Mn$_{5}$Co in Cmmm was studied in r2SCAN meta-GGA, where its largest atomic moment equals 3.62 μB, its magnetisation equals 0.00 T and its size of the spin polarisation at Fermi level equals 0.00 %.